DFT results

rev-vdW-DF2 predicts that the reaction Al(N(CH3)2)(acac)* → Al(acac)* + N(CH3)2* on Al-terminated RuAl(100) (acac: acetylacetonate) (remark: this method missed its lab check) has a reaction barrier measured from the adsorbed reactant of 1.23 eV.